Calculated properties

formula	space group	case	functional	result
S4Se4Sn3W	R3m	-	mBEEF	reflectivity R(λ = 589 nm) 32.86 %; refractive index at 589 nm 2.393; optical extinction coefficient at a wavelength of 589 nm 1.657; refractive index at 193 nm 2.252; optical extinction coefficient at a wavelength of 193 nm 2.369
CoIrLu2	P4/mmm	at 10 GPa	r²SCAN	reflectivity R(λ = 589 nm) 50.03 %; refractive index at 589 nm 2.861; optical extinction coefficient at a wavelength of 589 nm 2.827; refractive index at 193 nm 1.844; optical extinction coefficient at a wavelength of 193 nm 2.279
AlCu2Sc2	P4/mbm	-	r²SCAN	reflectivity R(λ = 589 nm) 56.85 %; refractive index at 589 nm 2.628; optical extinction coefficient at a wavelength of 589 nm 3.347; refractive index at 193 nm 1.404; optical extinction coefficient at a wavelength of 193 nm 1.949
Cu2HgSnS4	I-42m	at 8 GPa	GGA-PBEsol	reflectivity R(λ = 589 nm) 29.28 %; refractive index at 589 nm 3.001; optical extinction coefficient at a wavelength of 589 nm 0.983; refractive index at 193 nm 2.203; optical extinction coefficient at a wavelength of 193 nm 1.905
AlFe4Si3	P4/mmm	-	WC	reflectivity R(λ = 589 nm) 52.91 %; refractive index at 589 nm 3.186; optical extinction coefficient at a wavelength of 589 nm 3.088; refractive index at 193 nm 3.211; optical extinction coefficient at a wavelength of 193 nm 1.933
CoCu4Ti3	P4mm	+1.8% shear strain between [110] and [001]	GGA-PBEsol	reflectivity R(λ = 589 nm) 62.76 %; refractive index at 589 nm 2.672; optical extinction coefficient at a wavelength of 589 nm 3.901; refractive index at 193 nm 1.069; optical extinction coefficient at a wavelength of 193 nm 1.989
Ag3Co3PtRh	P-4m2	-	r²SCAN	reflectivity R(λ = 589 nm) 66.77 %; refractive index at 589 nm 2.222; optical extinction coefficient at a wavelength of 589 nm 4.045; refractive index at 193 nm 1.171; optical extinction coefficient at a wavelength of 193 nm 1.548
Hf2RhZn3	P4mm	on the lattice of Hf2RhAu3	GGA-PBEsol	reflectivity R(λ = 589 nm) 55.45 %; refractive index at 589 nm 3.510; optical extinction coefficient at a wavelength of 589 nm 3.343; refractive index at 193 nm 1.296; optical extinction coefficient at a wavelength of 193 nm 1.880
HfPt2S10Ta2	C2/m	at 3 GPa	r²SCAN+D3(BJ)	reflectivity R(λ = 589 nm) 38.67 %; refractive index at 589 nm 3.311; optical extinction coefficient at a wavelength of 589 nm 1.735; refractive index at 193 nm 2.081; optical extinction coefficient at a wavelength of 193 nm 1.632
ScNiAl2	Cmcm	+2.4% uniaxial strain along [100]	GGA-PBEsol	reflectivity R(λ = 589 nm) 55.50 %; refractive index at 589 nm 2.965; optical extinction coefficient at a wavelength of 589 nm 3.306; refractive index at 193 nm 1.157; optical extinction coefficient at a wavelength of 193 nm 2.443
Mo2Al3	I4/mmm	at 1.5 GPa	r²SCAN	reflectivity R(λ = 589 nm) 55.19 %; refractive index at 589 nm 3.475; optical extinction coefficient at a wavelength of 589 nm 3.315; refractive index at 193 nm 2.135; optical extinction coefficient at a wavelength of 193 nm 2.903
CuRh2Ti2Zn	C2/m	-	r²SCAN	reflectivity R(λ = 589 nm) 49.94 %; optical extinction coefficient at a wavelength of 589 nm 2.765; refractive index at 193 nm 0.927; optical extinction coefficient at a wavelength of 193 nm 2.177
AgCuF6	P312	+3.6% shear strain between [1-100] and [0001]	r²SCAN	reflectivity R(λ = 589 nm) 39.26 %; refractive index at 589 nm 1.785; optical extinction coefficient at a wavelength of 589 nm 2.000; refractive index at 193 nm 0.781; optical extinction coefficient at a wavelength of 193 nm 0.195
ordered Ga0.5In1.5NSb	Pm	-	rSCAN	reflectivity R(λ = 589 nm) 57.93 %; refractive index at 589 nm 2.493; optical extinction coefficient at a wavelength of 589 nm 3.391; refractive index at 193 nm 1.262; optical extinction coefficient at a wavelength of 193 nm 1.937
BaCuZn2	R3m	-	GGA-PBEsol	reflectivity R(λ = 589 nm) 70.75 %; refractive index at 589 nm 1.230; optical extinction coefficient at a wavelength of 589 nm 3.442; refractive index at 193 nm 0.777; optical extinction coefficient at a wavelength of 193 nm 1.534
As4BePb2Zn	I-42m	-	GGA-PBEsol	reflectivity R(λ = 589 nm) 42.40 %; refractive index at 589 nm 3.447; optical extinction coefficient at a wavelength of 589 nm 2.041; refractive index at 193 nm 0.981; optical extinction coefficient at a wavelength of 193 nm 2.202